At the GGA-PBEsol level, In₃PSb₂ in P3m1, trigonal shows a DOS within ~0.4 eV of E_F of 0.068 states/eV per atom.
At the r²SCAN level, V substituting for Ta in TaNb3C4 in Pmm2 (1 in 4) shows a DOS within ~0.4 eV of E_F of 0.237 states/eV per atom.
According to PW91, a gold dopant on a platinum site in C15 CaPt₂ in Fd3̄m, cubic (6.25% Au-doped) has a DOS within ~0.4 eV of E_F of 0.601 states/eV per atom.
At the GGA-PBE level, neutral oxygen in an interstitial position in L12 ScIn₃ (supercell size: 32 atoms) shows a DOS within ~0.4 eV of E_F of 0.443 states/eV per atom.
At the GGA-PBE level, neutral antisite platinum on the gallium sublattice in PtHg₂GaPb₂ in R3̄m, rhombohedral (supercell size: 24 atoms) shows a DOS within ~0.4 eV of E_F of 0.418 states/eV per atom.
At the r²SCAN level, a gallium dopant on an aluminum site (11-fold site) in Pt₂Al₃ in P3̄m1, trigonal (1-in-27 doping, with -0.8% equibiaxial strain parallel to (0001)) shows a DOS within ~0.4 eV of E_F of 0.174 states/eV per atom.
According to r²SCAN+SOC, tungsten ditelluride in Pmn2₁, orthorhombic has a DOS within ~0.4 eV of E_F of 0.248 states/eV per atom.
According to GGA-PBE, Ba2TiVO6 in P4/mmm has a DOS within ~0.4 eV of E_F of 0.240 states/eV per atom and a spin polarization around the Fermi energy of 71.93 %.
According to LDA, a niobium dopant on a molybdenum site (site 1 of 4) in TiMo₇ in Cmmm, orthorhombic (14.3% Nb-doped) has a DOS within ~0.4 eV of E_F of 0.645 states/eV per atom.
At the RPBE level, ZrTiGe₂Si₂ in C2, monoclinic shows a DOS within ~0.4 eV of E_F of 0.346 states/eV per atom.
According to LDA, a silicon dopant on a cobalt site in spinel copper cobalt sulfide (25% Si-doped) has a DOS within ~0.4 eV of E_F of 0.497 states/eV per atom.
At the GGA-PBE level, a silicon dopant on a carbon site (site 2 of 2) in Ta₃CN₂ in Imm2, orthorhombic (16.7% Si-doped) shows a DOS within ~0.4 eV of E_F of 0.409 states/eV per atom.
According to LAK, a cadmium dopant on a palladium site in C15 CaPd₂ (sublattice concentration 1/16) has a DOS within ~0.4 eV of E_F of 0.450 states/eV per atom.
According to RPBE, Fe₂Co₃NiO₈ in R3̄m, rhombohedral (remark: doubtful) has a DOS within ~0.4 eV of E_F of 0.376 states/eV per atom, a spin polarization around the Fermi energy of -77.72 % and a maximum site-projected spin moment of 3.496 Bohr magnetons.
At the r²SCAN level, CSi₃ in R3̄, rhombohedral shows a DOS within ~0.4 eV of E_F of 0.129 states/eV per atom.
At the rVV10 level, a neutral W vacancy (next to 2 Se, 4 Te and 2 W) in W2Mo2SeTe7 in Pm (24-atom cell) shows a DOS within ~0.4 eV of E_F of 0.520 states/eV per atom.
At the GGA-PBE level, GaAl5As2P4 in Cm shows a DOS within ~0.4 eV of E_F of 0.232 states/eV per atom and an E_mix (ref. GaAl₅As₆ and GaAl₅P₆, both C2/m) of 6.818 meV per atom.
At the PBE+D3(BJ) level, a selenium dopant on an iodine site (next to 4 Hf) in Hf₂P₃I₃ in Pm, monoclinic (16.7% Se-doped) shows a DOS within ~0.4 eV of E_F of 0.230 states/eV per atom.
According to r²SCAN, a neutral tantalum monovacancy in TaTeF₂ in P4/mmm, tetragonal (supercell size: 32 atoms) has a DOS within ~0.4 eV of E_F of 0.435 states/eV per atom.
According to r²SCAN, an arsenic dopant on a tin site (next to 2 Ge and 2 Sn) in ordered Sn₀.₅Ge₀.₂₅Si₀.₂₅ in Pmm2, orthorhombic (6.25% As-doped) (remark: doubtful) has a DOS within ~0.4 eV of E_F of 0.135 states/eV per atom.
At the LAK level, a neutral tantalum monovacancy (site 1 of 5) in tantalum carbide in P3m1, trigonal (supercell size: 30 atoms) shows a DOS within ~0.4 eV of E_F of 0.358 states/eV per atom.
According to GGA-PBEsol, a tungsten dopant on a tantalum site in ordered Ta₀.₅Nb₀.₅Ru in P4/mmm, tetragonal (sublattice concentration 1/8) has a DOS within ~0.4 eV of E_F of 0.858 states/eV per atom.
According to r²SCAN, Cu substituting for Au in Au in Im-3m (1 in 32) has a DOS within ~0.4 eV of E_F of 0.261 states/eV per atom.
According to r²SCAN, TiTaCN in R3m, rhombohedral has a DOS within ~0.4 eV of E_F of 0.318 states/eV per atom.